DFT results

Task: estimate the BLYP+D3 result for LiNaN6 in P2/m (remark: doubtful: it includes the strain energy of another functional's geometry).
Answer: mixing energy relative to LiN3 and NaN3 in the C2/m structure 11.35 meV/atom

Q: What does BLYP+D3 give for Na3LiN12 in C2/m (remark: doubtful: it includes the strain energy of another functional's geometry)?
A: The mixing energy relative to LiN3 and NaN3 in the C2/m structure is 9.057 meV/atom.